Calculated properties

Q: What does rev-vdW-DF2 give for CH3Cl* → CH3* + Cl* on the Al-terminated Ni2Al3(10-11) surface?
A: The C-Cl separation at the saddle point for the dissociating bond is 2.24 angstrom, the magnitude of the imaginary frequency at the transition state in the rigid-slab approximation is 305 1/cm, the net adsorbate charge at the transition state from Bader analysis is -0.55 e and the ZPE(TS) − ZPE(reactant state) is -0.09 eV.